Computed values

cubic Cu [Fm-3m, No. 225], (100) cleavage through a layer of substitutional Zn on Cu sites, Zn coverage 3.92 atoms nm⁻² or 1 per 4 primitive 1×1 cells, no net cell charge, cleavage through a 1.79 Å interlayer gap
functional: r²SCAN
rigid decohesion energy at an opening of 0.25 Å: 0.247 J/m2
rigid decohesion energy at an opening of 0.45 Å: 0.645 J/m2
rigid decohesion energy at an opening of 0.56 Å: 0.889 J/m2
rigid decohesion energy at an opening of 0.65 Å: 1.090 J/m2
rigid decohesion energy at an opening of 0.9 Å: 1.614 J/m2
rigid decohesion energy at an opening of 1.4 Å: 2.396 J/m2

tetragonal MoSi2 [I4/mmm, No. 139], (001) cleavage through a layer of substitutional Cr on Mo sites, C11b structure with 2.44 Cr atoms per nm² (equivalently 1 per 4 2D primitive cells), neutral cell, separation between planes 1.33 Å apart, both cleavage faces terminated by Si
functional: r²SCAN
rigid decohesion energy at an opening of 2.2 Å: 4.641 J/m2
energy per unit area to pull the two halves far apart without relaxation: 4.995 J/m2

cubic CoSi2 [Fm-3m, No. 225], cleavage along the (210) plane, fluorite phase, cleavage between atomic layers spaced by 0.59 Å, one face ending in cobalt and the other in silicon
functional: r²SCAN
remark: r2SCAN probably overstates the clean faces' magnetism
rigid decohesion energy at an opening of 0.15 Å: 0.145 J/m2
rigid decohesion energy at an opening of 0.3 Å: 0.488 J/m2
rigid decohesion energy at an opening of 0.45 Å: 0.925 J/m2
rigid decohesion energy at an opening of 0.52 Å: 1.139 J/m2
rigid decohesion energy at an opening of 0.6 Å: 1.385 J/m2
rigid decohesion energy at an opening of 0.8 Å: 1.974 J/m2

cubic Ir [Fm-3m, No. 225], (111) cleavage through a layer of substitutional Si on Ir sites, Si coverage 3.91 atoms nm⁻² or 1 per 4 primitive 1×1 cells, no net cell charge, cleavage through a 2.22 Å interlayer gap
functional: r²SCAN
rigid decohesion energy at an opening of 0.25 Å: 0.526 J/m2
rigid decohesion energy at an opening of 0.45 Å: 1.286 J/m2
rigid decohesion energy at an opening of 0.65 Å: 2.045 J/m2
rigid decohesion energy at an opening of 0.9 Å: 2.842 J/m2
rigid decohesion energy at an opening of 1.4 Å: 3.870 J/m2
rigid decohesion energy at an opening of 2.2 Å: 4.530 J/m2

C [Fd-3m], cleavage on the (310) plane, a cut that shares one atomic plane's atoms between the two sides
functional: r²SCAN
remark: this cut was chosen for its relaxed work, and a flat one may break fewer bonds
rigid decohesion energy at an opening of 0.15 Å: 0.769 J/m2
rigid decohesion energy at an opening of 0.3 Å: 2.681 J/m2
rigid decohesion energy at an opening of 0.45 Å: 5.237 J/m2
rigid decohesion energy at an opening of 0.56 Å: 7.302 J/m2
rigid decohesion energy at an opening of 0.6 Å: 8.066 J/m2
rigid decohesion energy at an opening of 0.8 Å: 11.434 J/m2

cubic NTi [Fm-3m, No. 225], (100) cleavage through a layer of substitutional Si on N sites, areal density of Si 2.79 per nm² (1 every 4 planar primitive cells), neutral cell, cut across a 2.12 Å interlayer gap, mixed Ti/N termination on each face
functional: r²SCAN
rigid decohesion energy at an opening of 2.2 Å: 2.748 J/m2
energy per unit area to pull the two halves far apart without relaxation: 3.028 J/m2

hexagonal Al3Ir [P63/mmc, No. 194], cleavage along the (10-10) plane, Na3As-type, cleavage plane passing through an atomic layer (the layer's atoms shared by both halves), Al outermost on each face
functional: r²SCAN
remark: this cut was chosen for its relaxed work, and a flat one may break fewer bonds
rigid decohesion energy at an opening of 1.4 Å: 2.046 J/m2
rigid decohesion energy at an opening of 1.9 Å: 2.277 J/m2
rigid decohesion energy at an opening of 2.6 Å: 2.443 J/m2
rigid decohesion energy at an opening of 3.6 Å: 2.565 J/m2
energy per unit area to pull the two halves far apart without relaxation: 2.632 J/m2

rhombohedral LiNbO3 [R3c, No. 161], cleavage along the (10-10) plane, LiNbO3-type structure, a corrugated cut whose sides interlock by 0.24 Å, with O outermost on one side and Li and O on the other
functional: r²SCAN
rigid decohesion energy at an opening of 0.15 Å: 0.161 J/m2
rigid decohesion energy at an opening of 0.3 Å: 0.554 J/m2
rigid decohesion energy at an opening of 0.45 Å: 1.061 J/m2
rigid decohesion energy at an opening of 0.55 Å: 1.424 J/m2
rigid decohesion energy at an opening of 0.6 Å: 1.606 J/m2
rigid decohesion energy at an opening of 0.8 Å: 2.309 J/m2

hexagonal CSi [P63mc, No. 186], cleavage along the (10-10) plane, hexagonal wurtzite, split between atomic layers originally 1.77 Å apart, Si and C in both surface layers
functional: r²SCAN
rigid decohesion energy at an opening of 1.05 Å: 4.646 J/m2
rigid decohesion energy at an opening of 1.4 Å: 5.689 J/m2
rigid decohesion energy at an opening of 1.9 Å: 6.329 J/m2
rigid decohesion energy at an opening of 2.6 Å: 6.597 J/m2
rigid decohesion energy at an opening of 3.6 Å: 6.697 J/m2
energy per unit area to pull the two halves far apart without relaxation: 6.730 J/m2

tetragonal IrO2 [P42/mnm, No. 136], cleavage along the (101) plane, rutile phase, oxygen termination on both faces, cut through a 0.99 Å interlayer gap
functional: r²SCAN
rigid decohesion energy at an opening of 0.15 Å: 0.288 J/m2
rigid decohesion energy at an opening of 0.3 Å: 0.902 J/m2
rigid decohesion energy at an opening of 0.38 Å: 1.273 J/m2
rigid decohesion energy at an opening of 0.45 Å: 1.598 J/m2
rigid decohesion energy at an opening of 0.6 Å: 2.252 J/m2
rigid decohesion energy at an opening of 0.8 Å: 2.971 J/m2

cubic Rh [Fm-3m, No. 225], (111) cleavage through a layer of substitutional Ir on Rh sites, Ir coverage 4.0 atoms nm⁻² or 1 per 4 primitive 1×1 cells, no net cell charge, cleavage through a 2.19 Å interlayer gap
functional: r²SCAN
energy per unit area to pull the two halves far apart without relaxation: 4.698 J/m2

cubic Mo [Im-3m, No. 229], (100) cleavage through a layer of substitutional Pd on Mo sites, Pd coverage 2.52 atoms nm⁻² or 1 per 4 primitive 1×1 cells, no net cell charge, cleavage through a 1.58 Å interlayer gap
functional: r²SCAN
remark: r2SCAN probably overstates the clean faces' magnetism
rigid decohesion energy at an opening of 0.25 Å: 0.352 J/m2
rigid decohesion energy at an opening of 0.45 Å: 0.969 J/m2
rigid decohesion energy at an opening of 0.65 Å: 1.698 J/m2
rigid decohesion energy at an opening of 0.9 Å: 2.612 J/m2
rigid decohesion energy at an opening of 1.4 Å: 4.135 J/m2
rigid decohesion energy at an opening of 2.2 Å: 5.518 J/m2

cubic BaO3Zr [Pm-3m, No. 221], cleavage along the (110) plane, cubic perovskite structure, cleavage dividing the atoms of one atomic plane between the two halves, O-terminated on both surfaces
functional: r²SCAN
remark: this cut was chosen for its relaxed work, and a flat one may break fewer bonds
rigid decohesion energy at an opening of 0.15 Å: 0.116 J/m2
rigid decohesion energy at an opening of 0.3 Å: 0.404 J/m2
rigid decohesion energy at an opening of 0.45 Å: 0.787 J/m2
rigid decohesion energy at an opening of 0.6 Å: 1.211 J/m2
rigid decohesion energy at an opening of 0.8 Å: 1.778 J/m2
rigid decohesion energy at an opening of 1.05 Å: 2.423 J/m2